Calculated properties

Calculations on Ba₃OsN₃ [P6₃/m] with DFT (r2SCAN) yield a magnitude of the Os quadrupole coupling constant of 648 MHz and a highest Os NQR frequency of 324 MHz.